| Crystal | Symmetry | System | Functional | Remark | Result |
|---|---|---|---|---|---|
| L12 PtCu3 | - | uniaxially strained by +3% along [110] | r2SCAN | without LO-TO splitting | highest optical phonon frequency at Γ 233 cm-1 |
| Mo3Pt | P2/m, #10 | - | r2SCAN+SOC | - | D(E) averaged from about 0.4 eV below to about 0.4 eV above EF 0.800 states/eV per atom |
| BaAl2S4 | I422, #97 | - | PBEsol | - | elastic constant C33 107.5 GPa; elastic constant C44 21.41 GPa; polycrystalline Poisson's ratio ν (Hill average) 0.257; longitudinal wave velocity of the polycrystalline aggregate 4.594 km/s; transverse elastic wave velocity in the polycrystal 2.627 km/s; θD^el 298.5 K |
| Zn2NiSi | P63/mmc, #194 | - | PBEsol | - | elastic constant C33 235.3 GPa; elastic constant C44 29.22 GPa; polycrystalline Poisson's ratio ν (Hill average) 0.330; longitudinal wave velocity of the polycrystalline aggregate 5.493 km/s; transverse elastic wave velocity in the polycrystal 2.764 km/s; θD^el 392.7 K |